DFT results

1. the gas-phase reaction Sc(NEtMe)3 → ScH(NEtMe)2 + MeN=CHMe: transition-state theory on ωB97M(2)//PBE0-D3(BJ) (remark: not checked against measurements; the saddle lies below the separated products) log10 of the first-order rate coefficient at the high-pressure limit, in s⁻¹, at 200 °C -0.5, log10 of the first-order rate coefficient at the high-pressure limit, in s⁻¹, at 300 °C 3.1, log10 of the first-order rate coefficient at the high-pressure limit, in s⁻¹, at 400 °C 5.6